Simulation summary

r2SCAN+rVV10 predicts that a shorted capacitor of polar (Pca21) Hf0.5Zr0.5O2 (001) between Mo(110) electrodes (8 cation planes thick, ordered alloy, bcc Mo strained to fit the film, single domain, polarization counted from cubic fluorite, with Sn in place of all the outermost cations at its top interface, polarized away from the top interface, planes counted from the interface that the polarization points away from) (remark: not checked against measurements; an interface reacted) has a layer-averaged cation Bader charge (cation layer 1) of 1.79 e, a layer-averaged cation Bader charge (cation layer 2) of 2.67 e, a layer-averaged cation Bader charge (cation layer 3) of 2.67 e, a layer-averaged cation Bader charge (cation layer 4) of 2.67 e, a layer-averaged cation Bader charge (cation layer 5) of 2.67 e and a layer-averaged cation Bader charge (cation layer 6) of 2.67 e.
r2SCAN+rVV10 predicts that a SrO-terminated SrMoO$_{3}$(001) top electrode / P4mm PbTiO$_{3}$(001) / SrO-terminated SrRuO$_{3}$(001) bottom electrode stack in short circuit (17 cation planes thick, ending in TiO2, cubic perovskite SrRuO3 and cubic perovskite SrMoO3 strained to fit the film, abrupt single-domain model, polarized away from the top interface, planes counted from the interface that the polarization points away from) (remark: not checked against measurements) has a layer-averaged cation Bader charge (cation layer 1) of 2.29 e, a layer-averaged cation Bader charge (cation layer 2) of 1.43 e, a layer-averaged cation Bader charge (cation layer 3) of 2.30 e, a layer-averaged cation Bader charge (cation layer 4) of 1.43 e, a layer-averaged cation Bader charge (cation layer 5) of 2.30 e and a layer-averaged cation Bader charge (cation layer 6) of 1.43 e.
r2SCAN+rVV10 gives a parallel-plate capacitor of wurtzite-type Al$_{0.67}$Sc$_{0.33}$N(0001) with both Pt(111) plates grounded (8 cation planes thick, ordered alloy with zigzag chains of the rarer cation, fcc Pt strained to fit the film, single domain, with 1/3 O added for each outermost cation at its top interface, polarized toward the top interface, planes counted from the interface that the polarization points away from) (remark: not checked against measurements; an interface reacted) a layer-averaged cation Bader charge (cation layer 1) of 2.23 e, a layer-averaged cation Bader charge (cation layer 2) of 2.23 e, a layer-averaged cation Bader charge (cation layer 3) of 2.23 e, a layer-averaged cation Bader charge (cation layer 4) of 2.23 e, a layer-averaged cation Bader charge (cation layer 5) of 2.23 e and a layer-averaged cation Bader charge (cation layer 6) of 2.23 e.
r2SCAN+rVV10 predicts that a wurtzite Al$_{0.86}$B$_{0.14}$N(0001) capacitor with Ru(0001) electrodes under short-circuit boundary conditions (film 8 cation planes thick, ordered alloy, zigzag chains of the rarer cation, hcp Ru coherently strained to the film, one domain, plane 1 next to the interface the polarization points away from) (remark: not checked against measurements; an interface reacted) has a layer-averaged cation Bader charge (cation layer 1) of 2.36 e, a layer-averaged cation Bader charge (cation layer 2) of 2.36 e, a layer-averaged cation Bader charge (cation layer 3) of 2.36 e, a layer-averaged cation Bader charge (cation layer 4) of 2.36 e, a layer-averaged cation Bader charge (cation layer 5) of 2.36 e and a layer-averaged cation Bader charge (cation layer 6) of 2.36 e.
r2SCAN+rVV10 predicts that a short-circuited thin-film capacitor of (001)-oriented P4mm KNbO$_{3}$ contacted by the SrO planes of two SrNbO$_{3}$(001) electrodes (17 cation planes thick, ending in NbO2, cubic perovskite SrNbO3 strained to fit the film, started as one domain, polarity named as it started, planes counted from the interface that the polarization points away from) (remark: not checked against measurements; the film split into two opposed domains, so its polarization and field are only means) has a layer-averaged cation Bader charge (cation layer 1) of 2.72 e, a layer-averaged cation Bader charge (cation layer 2) of 0.83 e, a layer-averaged cation Bader charge (cation layer 3) of 2.79 e, a layer-averaged cation Bader charge (cation layer 4) of 0.83 e, a layer-averaged cation Bader charge (cation layer 5) of 2.82 e and a layer-averaged cation Bader charge (cation layer 6) of 0.83 e.